Simulation summary

crystal; functional; height of Sn above the clean surface's top atoms [Å]; displacement of Sn from the lattice site [Å]; distance from Sn to the nearest Mo [Å]; Bader charge of Sn [e]; largest displacement of a host atom [Å]
Sn_Mo defect 4.6 Å below the Mo(100) surface; rev-vdW-DF2; -4.57; 0.02; 2.79; -0.17; 0.10